Computed values

We ran DFT-r2SCAN on intermetallic Ba2PdAg2 [C2/m, no. 12] and found that its formation energy is -0.4 eV/atom.

We ran DFT-r2SCAN on Sr3Cu3Zn [Cmcm] (remark: metallic, and in good metals electrons carry most of the heat) and found that its ratio of bulk to shear moduli (K/G) is 2.03, its longitudinal sound velocity is 3.55 km s⁻¹, its v_t is 1.94 km s⁻¹, its v_m is 2.16 km s⁻¹, its Debye temperature T_D is 220 K and its glass limit of κ_lat is 0.48 W/(m K).

When C4H3N5 [P2_1/c, no. 14] is calculated with r²SCAN+rVV10, the C 2p electron count per atom (filled states) is 2.7, the occupied C 2p band centre relative to the VBM is -4.99 eV, the H 1s electron count per atom (filled states) is 0.7, the occupied H 1s band centre relative to the VBM is -5.70 eV, the N 2p electron count per atom (filled states) is 3.3 and the occupied N 2p band centre relative to the VBM is -3.91 eV.

We ran DFT-r2SCAN on Na2IrTeO6 [R3, no. 146] and found that its site-averaged Ir spin moment (incl. induced contributions) is 0.99 Bohr magnetons.

We ran r²SCAN+U on Cr2WF8 [P-1] and found that its stiffness coefficient c11 is 176 GPa, its stiffness coefficient c12 is 30.4 GPa, its stiffness coefficient c13 is 49.2 GPa, its stiffness coefficient c22 is 67.7 GPa, its stiffness coefficient c23 is 77.6 GPa and its stiffness coefficient c33 is 144 GPa.

When intermetallic Sc2AgAl2 [C2/m, no. 12] is calculated with DFT-r2SCAN, the calculated electronic band gap is 0.0 eV.

When CaCeO2Te [I4mm, no. 107] is calculated with DFT-r2SCAN, the V_zz at the Ca nucleus is 1.94 ×10²¹ V/m², the quadrupole asymmetry parameter for calcium is 0.00, the magnitude of the Ca quadrupole coupling constant is 1.91 MHz, the highest Ca NQR frequency is 0.410 MHz, the V_zz at the O nucleus is -1.50 ×10²¹ V/m² and the quadrupole asymmetry parameter for oxygen is 0.12.

We ran r²SCAN+U on the zinc manganese tungsten oxide Zn2MnWO6 [P2_1/c, no. 14] and found that its calculated lowest direct bandgap is 1.89 eV and its bandgap calculated with spin–orbit coupling (SOC) is 1.74 eV.

We ran r²SCAN+U on Li2FeV(PO4)2(OH)2 [P-1] and found that its mean net atomic charge of Li from Bader analysis is 0.91 e, its mean net atomic charge of Fe from Bader analysis is 2.05 e, its mean net atomic charge of V from Bader analysis is 2.04 e, its mean net atomic charge of H from Bader analysis is 0.61 e, its mean net atomic charge of P from Bader analysis is 3.88 e and its mean net atomic charge of O from Bader analysis is -1.49 e.

When Ce2BrCl5 [Pm, no. 6] is calculated with r²SCAN+U, the average Bader volume of Ce is 19.2 Å^3, the average Bader volume of Br is 32.9 Å^3 and the average Bader volume of Cl is 27.6 Å^3.

We ran DFT-r2SCAN on CaNi4SbAs2 [P4/mmm, no. 123] and found that its spectral width of the hyperbolic regime is 0.00 eV and its average interband contribution to Im(ε) in the 800–2500 nm range is 24.

When intermetallic La6Ir2Pt [P-31m, no. 162] is calculated with DFT-r2SCAN, the modulus of rigidity (G) is 16.5 GPa, the elastic modulus (E) is 44.9 GPa, the Poisson's ratio σ is 0.36, the theoretical density is 7.70 g cm⁻³, the bulk modulus (K) is 53.3 GPa and the universal anisotropy index A^U is 0.07.

We ran DFT-r2SCAN on the silver palladium gold oxide AgPd2AuO4 [P2/m, no. 10] and found that its PDOS(E_F) of silver 4d orbitals per eV per atom of Ag is 0.034, its PDOS(E_F) of palladium 4d orbitals per eV per atom of Pd is 0.083, its PDOS(E_F) of gold 5d orbitals per eV per atom of Au is 0.11 and its PDOS(E_F) of oxygen 2p orbitals per eV per atom of O is 0.043.

When intermetallic Ba2CaPd2 [Immm, no. 71] is calculated with DFT-r2SCAN, the Ba 5p electron count per atom (filled states) is 6.0, the occupied Ba 5p band centre relative to E_F is -14.13 eV, the Pd 4d electron count per atom (filled states) is 9.7 and the occupied Pd 4d band centre relative to E_F is -2.66 eV.

We ran r²SCAN+rVV10 on the potassium silver bromide K3Ag2Br7 [I4/mmm, no. 139] and found that its average Bader volume of K is 23.5 Å^3, its average Bader volume of Ag is 16.5 Å^3 and its average Bader volume of Br is 37.7 Å^3.

When intermetallic Zr2MoGa [P4/mmm, no. 123] is calculated with DFT-r2SCAN, the density of states at the Fermi level is 0.52 per eV per atom.

When KMoO2F3 [Imma, no. 74] is calculated with DFT-r2SCAN, the magnitude of the Mo quadrupole coupling constant is 3.64 MHz, the highest Mo NQR frequency is 1.04 MHz, the V_zz at the O nucleus is 6.01 ×10²¹ V/m², the quadrupole asymmetry parameter for oxygen is 0.09, the magnitude of the O quadrupole coupling constant is 3.72 MHz and the highest O NQR frequency is 1.11 MHz.

We ran r²SCAN+rVV10 on the vanadium technetium selenide VTcSe4 [Cm, no. 8] and found that its optical dielectric constant (real part, 633 nm) is 12 and its imaginary relative permittivity (2nk) at 633 nm is 8.3.

We ran r²SCAN+U+rVV10 on C4H14Br2N2NiO6 [P2_1/c, no. 14] and found that its band gap pressure coefficient is 20.7 meV/GPa, its calculated band gap volume deformation potential is -0.54 eV, its volume dependence of the magnetic moment, ∂ln m/∂ln V is -0.02 and its bulk modulus (K) is 26.1 GPa.

We ran DFT-r2SCAN on intermetallic CoNi4Zn5 [P4/mmm, no. 123] and found that its perceptual lightness L* is 79, its CIELAB red-green coordinate a* is 1, its CIE b* is 12 and its C* (CIELAB color) is 12.

When the lanthanum gold telluride La5AuTe4 [I4/m, no. 87] is calculated with r²SCAN+rVV10 (remark: metallic, and in good metals electrons carry most of the heat), the ratio of bulk to shear moduli (K/G) is 2.13, the longitudinal sound velocity is 3.71 km s⁻¹, the v_t is 2.00 km s⁻¹, the v_m is 2.23 km s⁻¹, the Debye temperature T_D is 207 K and the glass limit of κ_lat is 0.42 W/(m K).

When langbeinite-type K2Be3Mn2F12 is calculated with r²SCAN+U, the VB effective density of states at 300 K is 1.1e+21 cm⁻³, the ΔE to next VB (same spin) is 0.00 eV and the energy offset to the valence-band maximum of the other spin channel is 0.15 eV.

When KMnNpCl6 [P-31c] is calculated with r²SCAN+U+rVV10, the energy above the convex hull is 66 meV per atom, the theoretical density is 3.39 g cm⁻³ and the E_form (SOC) is -2.061 eV/atom.

When Pd3CrS4 [P-43m] is calculated with DFT-r2SCAN, the net spin moment is 0.0 Bohr magnetons per atom.